hydroxylated rutile SnO2(110), with 4.7 terminal OH and 4.7 bridging OH per nm², ordered monolayer of the silanetriol C6H8O3Si (O-H* + R-Si(OH)3 → O-Si(OH)2R* + H2O, R = phenyl) / rev-vdW-DF2 (remark: not checked against measurements; sensitive to the slab's thickness; the silanes aren't cross-linked; a small difference, which magnifies errors; at one density or more, includes a rearrangement of the surface) / ΔE per added molecule (3.11 → 4.66 molecules/nm², ΔE < 0 favorable) 0.2 eV